* Mg2B2C (C2/m, monoclinic): HSE06 hybrid DFT (remark: doubtful) polycrystalline shear wave velocity 3.458 km/s, θ_D from the mean sound velocity 489.8 K
* CaAu2Ga3 (P6/mmm): DFT (PBEsol) lowest Γ-point phonon frequency excluding acoustic modes (imaginary reported as negative) -28.92 cm⁻¹